According to r2SCAN meta-GGA, tetragonal CuPdTi in No. 107 has an energy of formation of -0.45 eV per atom.